At the r2SCAN+rVV10 level, Al on W's site beside a vacancy of Se in free-standing monolayer 2H-WSe2 (remark: such values missed their lab check) shows a (+1/0) charge transition level above the VBM of 0.02 eV, a (+1/0) charge transition level below the CBM of 1.68 eV, a (+1/0) transition level referenced to vacuum of -5.32 eV, a (0/−1) charge transition level above the VBM of 0.93 eV, a (0/−1) charge transition level below the CBM of 0.77 eV and a (0/-1) transition level referenced to vacuum of -4.41 eV.
At the DFT-r2SCAN level, In on Hf's site next to N on O's site in monoclinic HfO2 (P21/c) (in its lowest form at each charge) (remark: one charge would lose its carrier to a band; not checked against measurements) shows a (+4/+3) charge transition level above the VBM of 0.00 eV, a pressure derivative of the (+4/+3) level position above the valence-band maximum of -19 meV/GPa and a d(E_C − E_T)/dp, +4/+3 level of 25 meV/GPa.
According to DFT-HSE06, interstitial nitrogen (N_i) in wurtzite aluminum nitride (net spin moment: 1 μB for charge +2, 2 μB for charge +1) has a (+2/+1) charge transition level above the VBM of 0.52 eV and a (+2/+1) charge transition level below the CBM of 5.07 eV.
According to DD-RSH-CAM, substitutional Na on the Sc site in cubic scandium oxide (Ia-3) (lattice site of multiplicity 8 and Wyckoff letter a, bonded to 6 O, bond lengths averaging 2.12 Å) (remark: a charge may not be stable; the host's gap may be too wide) has a (0/−1) charge transition level above the VBM of 2.05 eV, a (0/−1) charge transition level below the CBM of 5.22 eV, a (−1/−2) charge transition level above the VBM of 2.12 eV and a (−1/−2) charge transition level below the CBM of 5.16 eV.
At the G₀W₀@r2SCAN + r2SCAN+rVV10 relaxation energies level, carbon in an interstitial position (C_i) in ordered GeSe0.25S0.75 (P-1, triclinic) (atomically ordered alloy) (remark: a lower state may be missing; a charge may not be stable; not converged with the cell's size; not checked against measurements) shows a (+2/+1) charge transition level above the VBM of 0.38 eV and a (+1/0) charge transition level above the VBM of 0.50 eV.
According to DD-r2SCAN, a complex of an oxygen vacancy and a magnesium dopant on an indium site (V_O–Mg_In) in c-indium oxide (at the In site with 6 O neighbors (average distance 2.19 Å), spin moment 1 μB in the +2 charge state and 0 μB in the +1 charge state, with the +1 charge state in a metastable structure) (remark: the host itself traps this carrier about as well) has a (+2/+1) charge transition level above the VBM of 0.71 eV and a (+2/+1) charge transition level below the CBM of 2.81 eV.
At the HISS level, a complex of antisite zinc on the gallium sublattice and a nitrogen dopant on an oxygen site (Zn_Ga–N_O) in IGZO (P2/m, monoclinic) (cation-ordered structure, O site coordinated by 2 Ga + 2 Zn, average distance 1.99 Å, total magnetic moment 2 μB for q = +2 and 1 μB for q = +1, metastable configuration for q = +2) (remark: one charge is never the lowest (negative U); this method missed its lab check) shows a (+2/+1) charge transition level above the VBM of 1.67 eV and a (+2/+1) charge transition level below the CBM of 2.37 eV.
According to DFT-r2SCAN, one extra Au atom in organosilicate glass (SiCOH) with a 1:1 methyl:Si ratio (ground-state site in each structural model, averaged over models) (remark: not checked against measurements; the glass is a bond-switching model) has a (+1/0) charge transition level above the VBM of 2.46 eV and a (0/−1) charge transition level above the VBM of 3.22 eV.
According to DFT-HSE06, a nitrogen-vacancy complex (V_Ge–N_Ge) in diamond-cubic germanium (Fd-3m, cubic) (global-minimum configuration found for each charge state) (remark: the spin is unsure) has a (−1/−2) charge transition level above the VBM of 0.45 eV, a pressure derivative of the (-1/-2) level position above the valence-band maximum of -3 meV/GPa and a d(E_C − E_T)/dp, -1/-2 level of 54 meV/GPa.
At the DFT-HSE06 level, a manganese dopant on a titanium site (Mn_Ti) in anatase titanium dioxide (I41/amd, tetragonal) (net spin moment: 3 μB for charge 0, 4 μB for charge -1) shows a (0/−1) charge transition level above the VBM of 2.29 eV and a (0/−1) charge transition level below the CBM of 1.39 eV.
According to r2SCAN with HSE06 band edges, interstitial Fe in GaAl3P4 (P-43m) (an ordered alloy) (remark: a lower state may be missing; less sure for a partly filled d or f shell) has a (+2/+1) charge transition level above the VBM of 0.54 eV, a (+2/+1) charge transition level below the CBM of 1.76 eV, a (+1/0) charge transition level above the VBM of 1.59 eV and a (+1/0) charge transition level below the CBM of 0.72 eV.
At the DD-RSH-CAM level, a rhodium dopant on a zirconium site (Rh_Zr) in ordered Hf0.5Zr0.5O2 (P-1, triclinic) (atomically ordered alloy) (remark: less sure for a partly filled d or f shell) shows a (+1/0) charge transition level above the VBM of 1.62 eV, a (+1/0) charge transition level below the CBM of 4.91 eV, a (0/−1) charge transition level above the VBM of 2.26 eV, a (0/−1) charge transition level below the CBM of 4.26 eV, a (−1/−2) charge transition level above the VBM of 4.55 eV and a (−1/−2) charge transition level below the CBM of 1.98 eV.
At the HSE06 on r2SCAN geometries level, an W atom inserted into amorphous GeSe (ground-state site in each structural model, averaged over models) (remark: not checked against measurements; a learned potential made the glass) shows a (+3/+1) charge transition level above the VBM of 0.34 eV and a (+1/0) charge transition level above the VBM of 0.57 eV.
According to G₀W₀@r2SCAN + r2SCAN+rVV10 relaxation energies, Bi on Se's site in orthorhombic Sb2Se3 (Pnma) (on the 4c site with 3 Sb neighbours at a mean 2.87 Å) (remark: spin-orbit coupling matters here, and is left out; a lower state may be missing; not converged with the cell's size; not checked against measurements) has a (+1/−1) charge transition level above the VBM of 0.81 eV.
At the DD-RSH-CAM level, Ce on Mo's site in 2H-MoTe2 (P63/mmc) (remark: less sure for a partly filled d or f shell; not checked against measurements) shows a (−1/−2) charge transition level above the VBM of 0.59 eV and a (−1/−2) charge transition level below the CBM of 0.55 eV.
At the r2SCAN with HSE06 band edges level, a calcium dopant on a silicon site (Ca_Si) in zirconium silicate (I41/amd, tetragonal) (remark: an unsure finite-size correction; the carriers may be the host's own; a charge may not be stable; the host's gap may be too narrow; the carriers probably lie mostly on the host's atoms) shows a (+4/+3) charge transition level above the VBM of 0.34 eV and a (+4/+3) charge transition level below the CBM of 6.11 eV.